Simulation summary

At the B2GP-PLYP-D3(BJ)//ωB97X-D3(BJ) level, the gas-phase dissociative ionization e⁻ + Ga(iPr)2 → Ga(iPr) + iPr⁺ + 2 e⁻ (remark: not checked against measurements) shows a thermochemical threshold Eth(0 K) of 8.42 eV. According to PBE0-D3(BJ)//ωB97X-D3(BJ), the gas-phase dissociative electron attachment e⁻ + WF5(SMe) → WF4(SMe)⁻ + F (remark: not checked against measurements; a ground state's spin is unsure) has a thermochemical threshold Eth(0 K) of 2.35 eV. At the B2GP-PLYP-D3(BJ)//ωB97X-D3(BJ) level, the gas-phase dissociative ionization e⁻ + RhCp(CNMe) → Rh(CNMe)⁺ + Cp + 2 e⁻ (CNMe: methyl isocyanide) (remark: not checked against measurements; a ground state's spin is unsure) shows a thermochemical threshold Eth(0 K) of 9.62 eV. According to r2SCAN-D4//ωB97X-D3(BJ), the gas-phase ion-pair formation e⁻ + ZnMe(CH2SiMe3) → ZnMe⁻ + CH2SiMe3⁺ (rearranged) + e⁻ (remark: not checked against measurements) has a thermochemical threshold Eth(0 K) of 8.82 eV. According to B2GP-PLYP-D3(BJ)//ωB97X-D3(BJ), dissociative electron attachment to gas-phase SiH2=NH giving H⁻ + SiHNH (parent molecule: silanimine) (remark: not checked against measurements) has a thermochemical threshold Eth(0 K) of 2.85 eV. At the r2SCAN-D4//ωB97X-D3(BJ) level, the gas-phase dissociative ionization e⁻ + MgH(OEt) → Mg(OEt)⁺ + H + 2 e⁻ (remark: not checked against measurements) shows a thermochemical threshold Eth(0 K) of 10.16 eV. According to ωB97M-V//ωB97X-D3(BJ), the gas-phase dissociative ionization e⁻ + As(tBu) → As⁺ + tBu + 2 e⁻ (remark: not checked against measurements; an atom's spin-orbit lowering may be too small) has a thermochemical threshold Eth(0 K) of 11.68 eV. At the r2SCAN-D4//ωB97X-D3(BJ) level, the gas-phase dissociative ionization e⁻ + GeMe2Br → GeMe2⁺ + Br + 2 e⁻ (remark: not checked against measurements) shows a thermochemical threshold Eth(0 K) of 10.54 eV.